Simulation summary

α-aluminum oxide, Cᵢ, total magnetization (μB): 0 for q = 0, 1 for q = -1 by HSE06 → (0/−) acceptor level above the valence band 4.88 eV, (0/−) acceptor level below the conduction band 3.23 eV
zincite (zinc(II) oxide), C_Zn by DD-RSH-CAM + a hydrogenic model with r²SCAN's band mass (remark: the host's gap may be too wide) → (2+/+) double donor level above the valence band 3.81 eV, (2+/+) double donor level below the conduction band 0.13 eV, (+/0) donor level above the valence band 3.91 eV, (+/0) donor level below the conduction band 0.03 eV
wurtzite AlN (P63mc), B on Al's site next to B on Al's site, in its lowest form at each charge by r²SCAN (remark: the pair may not be bound; its two charges lie on unlike sites or axes; not checked against measurements) → (+/0) donor level above the valence band 0.80 eV, pressure coefficient of the (+1/0) charge transition level with respect to the valence band edge -35 meV/GPa, pressure coefficient of the depth of the (+1/0) charge transition level below the conduction band edge 77 meV/GPa
polar orthorhombic zirconium dioxide, Ir_Zr by G0W0@r²SCAN + r²SCAN relaxation energies (remark: spin-orbit coupling matters here, and is left out; less sure for a partly filled d or f shell; the host's gap may be too narrow; not converged with the cell's size; not checked against measurements) → (0/−) acceptor level above the valence band 2.64 eV, (−/3−) transition level above the valence band 4.01 eV